DFT results

compound, space group, system, functional, remark, result
W5Mo3, Im-3m, on the lattice of Ta5Mo3, r²SCAN, -, mean nearest-neighbour distance 2.805 Å; mean W-site bond distance (CN = 8) 2.805 Å
Cs2SnBrCl3I2, Fmm2, "+3% biaxial strain in the (100) plane, other dimensions held", r²SCAN, -, mean nearest-neighbour distance 2.905 Å; minimum first-shell coordination distance d_min of Cs 3.939 Å; longest Cs–neighbour distance in the first coordination sphere 4.154 Å
CdHg3Te4, Amm2, under +5.4% shear between [001] and [100], r²SCAN, -, mean nearest-neighbour distance 2.834 Å; minimum first-shell coordination distance d_min of Cd 2.827 Å; longest Cd–neighbour distance in the first coordination sphere 2.856 Å
Ca3AuAl3Si2, P-62m, lattice fixed to that of Ca3NiAl3Si2, r²SCAN, -, mean nearest-neighbour distance 2.758 Å; mean Au-site bond distance (CN = 9) 2.792 Å
LaIrCuZn, R3m, lattice fixed to that of SrIrCuZn, PBEsol, -, mean nearest-neighbour distance 2.629 Å; mean La-site bond distance (CN = 14) 3.374 Å
SrSn5, P6/mmm, on the lattice of SrIn5, PBEsol, -, mean nearest-neighbour distance 3.126 Å; avg. 1NN shell distance (Sn site) 3.338 Å
GdTaO4, P2/c, "+2% biaxial strain in the (001) plane, other dimensions held", PBEsol, -, mean nearest-neighbour distance 1.994 Å; minimum first-shell coordination distance d_min of Gd 2.311 Å; longest Gd–neighbour distance in the first coordination sphere 2.624 Å
TiFe2Co2Au, Imm2, "ε_biax = +2% in the (001) plane, all other strains zero", r²SCAN, doubtful, mean nearest-neighbour distance 2.538 Å; minimum first-shell coordination distance d_min of Fe 2.414 Å; longest Fe–neighbour distance in the first coordination sphere 2.484 Å
Cd2Zn4S3Se3, P3m1, "ε_biax = +1% in the (10-10) plane, all other strains zero", HSE06, -, mean nearest-neighbour distance 2.454 Å; minimum first-shell coordination distance d_min of Zn 2.366 Å; longest Zn–neighbour distance in the first coordination sphere 2.487 Å
GaAlAs2, R3m, on the lattice of GaAlP2, PBEsol, -, mean nearest-neighbour distance 2.369 Å; mean As-site bond distance (CN = 4) 2.370 Å
Al2SnSe, I-42d, on the lattice of Al2SnTe, r²SCAN, -, mean nearest-neighbour distance 2.694 Å; mean Se-site bond distance (CN = 4) 2.686 Å
MgZnSeS, P1, lattice fixed to that of MgCdSeS, HSE06, -, mean nearest-neighbour distance 2.477 Å; mean Zn-site bond distance (CN = 4) 2.541 Å
BaFeRhP2, I-4m2, "+1% uniaxial strain along [001], other dimensions held", r²SCAN, -, mean nearest-neighbour distance 2.494 Å; minimum first-shell coordination distance d_min of Ba 3.390 Å; longest Ba–neighbour distance in the first coordination sphere 4.362 Å
Nb3MoS8, R3m, "ε_biax = +3% in the (0001) plane, all other strains zero", rVV10, -, mean nearest-neighbour distance 2.496 Å; minimum first-shell coordination distance d_min of Nb 2.508 Å; longest Nb–neighbour distance in the first coordination sphere 2.529 Å
HfTaN, Pmn21, lattice fixed to that of HfZrN, r²SCAN, -, mean nearest-neighbour distance 2.236 Å; mean Ta-site bond distance (CN = 3) 2.237 Å
PtAu3, Pm-3m, lattice fixed to that of PtPd3, r²SCAN, -, mean nearest-neighbour distance 2.766 Å; mean Au-site bond distance (CN = 12) 2.766 Å
MnGaO3, P63/mmc, lattice fixed to that of NiGaO3, PBEsol, -, mean nearest-neighbour distance 1.921 Å; mean Mn-site bond distance (CN = 6) 2.028 Å
Zr2S3Te, P3m1, lattice fixed to that of Pt2S3Te, r²SCAN+D3(BJ), -, mean nearest-neighbour distance 2.547 Å; mean Zr-site bond distance (CN = 6) 2.576 Å
Ti3Sn, Pm-3m, "ε_biax = +1.6% in the (001) plane, all other strains zero", r²SCAN, -, mean nearest-neighbour distance 2.961 Å; minimum first-shell coordination distance d_min of Sn 2.961 Å; longest Sn–neighbour distance in the first coordination sphere 2.985 Å
Al2TeSSe, Cc, lattice fixed to that of Ga2TeSSe, r²SCAN, -, mean nearest-neighbour distance 2.375 Å; mean Al-site bond distance (CN = 4) 2.450 Å
TlNaAg2Se2, P-3m1, lattice fixed to that of KNaAg2Se2, HSE06, -, mean nearest-neighbour distance 2.862 Å; mean Tl-site bond distance (CN = 12) 3.483 Å
La2AuGe, Amm2, on the lattice of La2RhGe, PBEsol, -, mean nearest-neighbour distance 2.835 Å; mean Au-site bond distance (CN = 9) 3.012 Å
BaSi2, P63/mmc, on the lattice of SrSi2, r²SCAN, -, mean nearest-neighbour distance 2.651 Å; mean Ba-site bond distance (CN = 12) 3.432 Å
InPd, P63/mmc, lattice fixed to that of InCu, r²SCAN, -, mean nearest-neighbour distance 2.578 Å; mean Pd-site bond distance (CN = 8) 2.645 Å